Y2Cu6Al (space group P-3m1, trigonal) | PET-OMat-S (machine-learned potential) | G_Hill: 22.10 GPa | Hill Young's modulus E_H: 61.50 GPa | elastic stiffness coefficient c11: 121.2 GPa | elastic stiffness coefficient c12: 69.96 GPa | elastic stiffness coefficient c13: 86.39 GPa | elastic stiffness coefficient c33: 129.1 GPa
Fe3Ir (space group R-3m), Au substituting for Ir, 1 in 8 | PBEsol | cell length a: 8.172 angstrom | c: 2.569 angstrom | doped-site bond distance d_avg, averaged over the 8 nearest neighbours: 2.563 angstrom | ΔV_atom/V_atom: 0.681 %
Sc3Ir2Cu (space group P4/mmm, tetragonal), (110) facet, 6.7 Å film | PBEsol | density of states N(E) averaged over approximately E_F ± 0.2 eV: 0.619 states/eV per atom
Al2InGa3PAs5 (space group R3, rhombohedral) | HSE06 | 50th-percentile optical transition energy: 4.940 eV | energy of mixing ΔE_mix (reference states: In3Ga3PAs5 and Al3Ga3PAs5, both in space group R3): -0.563 meV per atom
Na3BiO4 (space group I4/mmm, tetragonal) | HSE06+BSE | binding energy of the first direct exciton: 0.594 eV
HfNi2Si2 (space group I4/mmm, tetragonal) | r2SCAN | formation enthalpy: -0.78 eV atom⁻¹
RbZnP (space group P-6m2), (11-20) surface, 8.1 Å film | SG4 | computed min. direct gap: 1.301 eV
AuAgCu2 (space group Pmmm, orthorhombic), neutral Cu antisite on the Ag site, 32-atom cell, from the pure elements | SevenNet-l3i5 (machine-learned potential) | energy of formation: 0.01 eV
Zn2STe (space group R3m, rhombohedral), substitutional P impurity at the S site (site 1 of 2), 1 in 8 | HSE06 (remark: doubtful: it includes the strain energy of another functional's geometry) | substitution energy: 1.97 eV
Ti2Br5I (space group Amm2, orthorhombic) | HSE06+D3(BJ) | computed energy band gap: 1.50 eV
HfNbTe4 (space group P-3m1, trigonal), substitutional Al impurity at the Nb site, 1 in 4 | r2SCAN+D3(BJ) | cell length a: 3.890 angstrom | c: 13.40 angstrom | doped-site bond distance d_avg, averaged over the 6 nearest neighbours: 2.790 angstrom | ΔV_atom/V_atom: 2.053 %
AgCu3Al12 (space group Fmmm, orthorhombic), substitutional Au impurity at the Cu site (next to 4 Ag and 8 Al), 1 in 6 | LDA | density of states N(E) averaged over approximately E_F ± 0.4 eV: 0.291 states/eV per atom
hexagonal InGaO3 (space group P63/mmc), Re substituting for Ga, 1 in 6 | LDA (remark: doubtful: it includes the strain energy of another functional's geometry) | substitution energy: 4.62 eV
BaCoSi2 (space group Pmmn, orthorhombic) | r2SCAN | volume: 20.2 Å³ per atom
Ba2SO5 (space group C2, monoclinic) | HSE06 (remark: doubtful: the cell and its end members may not have kept one structure) | energy of mixing ΔE_mix (reference states: BaO3 and BaS3, both in space group Aea2): -313.9 meV per atom
Cu2In3 (space group P-3m1) | r2SCAN | cell length a: 4.492 angstrom | c: 5.510 angstrom
SrRhNiGa2 (space group I-4m2, tetragonal) | PET-OMat-S (machine-learned potential) | elastic stiffness coefficient c44: 41.74 GPa | Poisson's ratio (Voigt–Reuss–Hill average): 0.296 | polycrystalline longitudinal elastic wave velocity v_l: 4.082 km s⁻¹ | shear sound speed (polycrystalline): 2.196 km s⁻¹ | Debye characteristic temperature from elastic data: 273.2 K
Sr3CaIr2Rh6 (space group R3m) | PBEsol | density of states N(E) averaged over approximately E_F ± 0.4 eV: 1.091 states/eV per atom | energy of mixing ΔE_mix (reference states: Ca2IrRh3 and Sr2IrRh3, both in space group R-3m): 2.773 meV per atom
Zr3Fe2Rh (space group P4/mmm, tetragonal), (101) facet, 12.0 Å film | PBEsol | γ_surf: 2.42 J/m²
TiCoCu2 (space group Fmmm, orthorhombic) | EAM (force field) (remark: doubtful: it relaxed to a cell whose proportions differ from the given one's by over 8%) | elastic stiffness coefficient c44: 58.64 GPa | Poisson's ratio (Voigt–Reuss–Hill average): 0.391 | polycrystalline longitudinal elastic wave velocity v_l: 4.352 km s⁻¹ | shear sound speed (polycrystalline): 1.845 km s⁻¹ | Debye characteristic temperature from elastic data: 264.6 K
Nb4InC2Se (space group P-6m2, hexagonal), (11-20) facet, 4.8 Å film | r2SCAN | work function φ: 3.94 eV
PtPdIn (space group C2/m, monoclinic), (010) facet, 4.1 Å film | r2SCAN | computed energy band gap: 0.00 eV
Ag2Se (space group Pnma), (001) surface, 13.8 Å film | HSE06 | electron affinity (EA): 5.25 eV
rock-salt InSe, substitutional Sr impurity at the In site, 1 in 16 | HSE06 | substitution energy: -2.90 eV